Simulation summary

- YInW2N6 (Pmc21): DFT-r2SCAN ΔEf -0.70 eV atom⁻¹
- VRu4Si3 (Im-3m): DFT-r2SCAN (remark: the magnetic order is undecided) magnetic moment per atom 0.12 μB per atom